| Compound | Space group | Theory | Remark | Debye temperature from elastic constants [K] |
|---|---|---|---|---|
| CrFeCoGe | F-43m | DFT-PBEsol | doubtful | 467.4 |
| CdHg2SeTe2 | #36 | GAM | - | 136.2 |
| CaLa2Zn | P4/mmm | DFT-HSE06 | - | 209.3 |
| ordered In0.2Al0.8P | #44 | MACE-MPA-0 (machine-learned potential) | - | 454.8 |
| YGaO2S | P4mm | DFT-PBEsol | - | 456.3 |
| BN4PSi | #146 | optPBE-vdW | - | 858.6 |
| Br4Cs2InK | #10 | DFT-PBEsol | - | 125.3 |
| VZn3 | #194 | DFT-PBEsol | - | 393.4 |
| GaNbRu3Ti | #38 | DFT-PBEsol | - | 459.3 |
| Al3Zn | #139 | DFT-PBEsol | - | 358.5 |
| HfSn3O8 | Pmmm | DFT-PBEsol | - | 506.7 |
| W3MoC4 | Amm2 | DFT-PBEsol | - | 682.9 |
| Ca4F4STe | #12 | DFT-PBEsol | - | 349.6 |
| rock-salt yttrium antimonide | - | DFT-r2SCAN | doubtful | 279.1 |
| O4Ra3Sr3Te2 | #2 | DFT-PBEsol | - | 153.4 |
| ReFePd | P3m1 | DFT-HSE06 | not the ground state; doubtful | 385.6 |